Compound & Symmetry & Theory & Remark & Bulk modulus [GPa] \\
\hline
ScLaCuGa & F-43m & DFT-PBEsol & - & 71 \\
Al2S2Se & Immm & PET-MAD-S 1.6 (machine-learned potential) & - & 74 \\
Ti2ScN & Cmmm & PET-MAD-S 1.6 (machine-learned potential) & - & 117 \\
Pt2Ge2TeS & P21 & DFT-PBEsol & - & 136 \\
GaAuV & P-62m & DFT-PBEsol & not the ground state & 142 \\
V2Na2MgBaO8 & P-3 & DFT-PBEsol & - & 74 \\
SnCdAgCuS2Se2 & P1 & DFT-PBEsol & - & 63 \\
Pt4ZnNb3 & I4/mmm & PET-OMat-S (machine-learned potential) & - & 207 \\
SnTi2PbO6 & Amm2 & DFT-PBEsol & - & 71 \\
Ga2AsSb & Pmm2 & DFT-r2SCAN & - & 61 \\
BaAuSn2Ge & I4mm & DFT-PBEsol & - & 63 \\
Pt2Ni2GeSi & P4mm & PET-OMat-S (machine-learned potential) & - & 193 \\
Ti5Ta & P-62m & PET-OMAD-S (machine-learned potential) & doubtful: the cell is unstable against strain in DFT & 123 \\
Ag2KSbSe3S & Cm & DFT-PBEsol & - & 26 \\
InAuS2 & R-3m & DFT (LDA) & - & 73 \\
Zn3LaGe & I4mm & DFT-PBEsol & - & 84 \\
Cd2GaZr & I4/mmm & PET-OMAD-S (machine-learned potential) & - & 87 \\
CaZn3Bi2N6 & P1 & PET-OMAD-S (machine-learned potential) & - & 115 \\
Mo2CuYO8 & P-1 & DFT-r2SCAN & - & 90 \\
Zr2CuSb3 & P-4m2 & DFT-r2SCAN & - & 97 \\
VP2 & C2/m & PET-OMAD-S (machine-learned potential) & - & 158 \\
Sc3Pt2Sn3 & P-62m & DFT-PBEsol & - & 106 \\
HfNb4 & R-3m & HSE12 & - & 159 \\
CuAuRb2Se2 & C2/m & SevenNet-0 (machine-learned potential) & - & 16 \\